Simulation summary

crystal	space group	system	theory	remark	result
trigonal C4 Ta1 Ti2 V3	P-3m1, trigonal	under 8 GPa pressure	HISS	doubtful: the cell isn't fully relaxed	N(E) within ~0.2 eV of E$_F$ 0.291 states/eV per atom; spin polarization around the Fermi energy 17.84 %; maximum site-projected spin moment 1.237 μ_B
tetragonal Al6 Mg1 Sc1	P4/mmm, tetragonal	biaxial ε$_∥$ = -1%, (001) plane	PET-OMAD-S (machine-learned potential)	-	volume per atom 17.0 Å^3/atom
hexagonal Ge1 Mo1 Ru1	P-6m2, hexagonal	-	MACE-MPA-0 (machine-learned potential)	-	elastic stiffness constant C$_{44}$ 45.67 GPa; VRH Poisson's ratio 0.403; longitudinal sound velocity v$_l$ (polycrystalline) 6.181 km s⁻¹; speed of sound (shear waves, polycrystal) 2.490 km s⁻¹; elastic Debye temperature θ$_D$ 342.5 K
trigonal Cu1 Ga2 Hf2 Ni3	P3m1, trigonal	-1.5% strain applied along the [0001] axis	r2SCAN	-	calculated bandgap energy 0.00 eV